Computed values

| formula | system | method | remark | quadrupole coupling C_Q of ¹⁷O [MHz] |
|---|---|---|---|---|
| amorphous InGaZnO4 (cooled at 3 K/ps) | O atom (bonded to 1 In, 1 Ga and 2 Zn; 3.57 Å from the defect) at interstitial H (charge +1; as a hydroxyl; nearest metals Ga at 2.4 Å, Zn at 2.5 Å, In at 2.9 Å, Zn at 3.0 Å and Ga at 3.3 Å) | LAK on r2SCAN geometries | such values missed their lab check; a learned potential made the glass | 3.25 |
| amorphous Ga-Zn oxide (Ga:Zn = 2:1) | O atom (bonded to 3 Ga; 3.40 Å from the defect) at an O vacancy holding one H (charge -1; as H on metal; the missing O was bonded to 2 Ga and 1 Zn; nearest metals Ga at 1.6 Å, Zn at 1.8 Å, Ga at 3.1 Å, Zn at 3.4 Å and Ga at 3.5 Å) | LAK on r2SCAN geometries | such values missed their lab check; a learned potential made the glass; metals trap two of the electrons | 4.83 |